Compound  Case  Theory  Remark  Result
surface-hydroxylated m-HfO₂(1̄11) (2.3 OH_t and 2.3 OH_br per nm²)  Ti atom (bonded to 4 O, and to O of the surface) of intact adsorbed Ti(OMe)4, coverage 0.76 per nm²  HSE06 ΔSCF on r2SCAN+rVV10 geometries  its lab check passed, but had no case like this; its calibration, in a metal, may not carry over; a bond of the surface opens; less sure, as electrons probably drifted into a level that the hole pulls down; less sure for a transition metal in a compound  Ti 2p3/2 core-level binding energy (CLBE, from the surface's pre-adsorption vacuum level, aligned to one measured peak) 463.57 eV
hydroxylated α-cristobalite SiO₂(101) (single silanols, 4.9 OH/nm²)  band of the bend of OH bonded to Mg and Si (the higher in wavenumber of 2 such; one mode per cell) at the reacting site after the step Mg-O-H* + HfCl4 → Mg-O-HfCl3* + HCl (earlier: MgCp2 binds at O-H and loses Cp as CpH, then H2O replaces the grafted group's Cp with OH, releasing CpH), 1.6 nm² cell  PBEsol  not checked against measurements; the product may have lower forms  integrated IR absorption intensity per cell, polarised along the surface normal 4.4 km/mol